Computed values

formula & space group & method & volume [Å³ per atom] \\
\hline
ordered Sn$_{0.25}$Si$_{0.75}$O$_{2}$ & C2/m & rigid-ion Morse (force field) & 9 \\
Tl2ZnICl3 & P21 & AM05 & 31 \\